Simulation summary

With r2SCAN+U and HSE06, we obtain for Sr2MnSi2O7 melilite a maximum TSM electromechanical coupling k² of 0.3 %, a maximum e31,f of 0.15 C/m² and a maximum thin-film energy harvesting figure of merit of 0.4 GPa.
With DFT-r2SCAN, we obtain for wurtzite AlP (P63mc) a maximum TSM electromechanical coupling k² of 0.1 %, a maximum e31,f of 0.09 C/m² and a maximum thin-film energy harvesting figure of merit of 0.1 GPa.